Simulation summary

Hf(NH3)Cl4* → Hf(NH3)Cl3* + Cl* on Hf/N-terminated HfN(100); rev-vdW-DF2 (remark: this method missed its lab check); forward activation barrier from the adsorbed reactant 0.93 eV